{"formula": "ordered In0.25Al0.75Se", "sg": "P63mc", "case": "at 4.5 GPa", "xc": "r2SCAN+D3(BJ)", "lowest ω_opt(Γ) (< 0 if imaginary) [cm⁻¹]": 19.99}